Calculated properties

Crystal, Symmetry, Case, Method, Remark, Calculated minimum direct energy gap [eV], experimental value
thallium arsenic selenide, R3m, at 3 GPa, MS2, doubtful: the gap is so narrow that the bands may be crossed or inverted, 0.137, Tl3AsSe3 (R3m) at ambient pressure: band gap = 1.3 eV